formula & system & functional & remark & length of the new Hf-N bond in the product [Å] \\
\hline
AlN(0001) fully covered by NH$_{2}$ and NH$_{3}$ in a 3:1 ratio, one per top Al site & reaction N-H* + HfCp(OMe)3 → N-Hf(OMe)3* + CpH (HfCp(OMe)3 = (cyclopentadienyl)trimethoxohafnium), supercell area of 1.00 nm² & r²SCAN+rVV10 & the polar slab has an unscreened field & 2.26 \\
β-Si3N4(0001) with 6.0 OH and 6.0 NH per nm² & reaction N-H* + HfCl4 → N-HfCl3* + HCl, 1.50 nm² cell & r²SCAN+rVV10 & other bonds change too; the slab has a lower form & 2.11 \\